ordered HgS0.5Te0.5 in I-42d was studied in PET-OMAD-S (machine-learned potential) (remark: without LO-TO splitting), where its ω_max(Γ) equals 249 cm^-1.
Within EAM (force field), Au4AgZr in F-43m (remark: without LO-TO splitting) is found to have an ω_max(Γ) of 190 cm^-1.
CaTi2Ir2 in I4/mmm was studied in HSE06 hybrid DFT, where its volume equals 19.3 Å^3/atom.
Within r2SCAN meta-GGA, Al3GaBAs5 in R3m (-2.25% equibiaxial strain in (0001)) is found to have a volume of 20.4 Å^3/atom.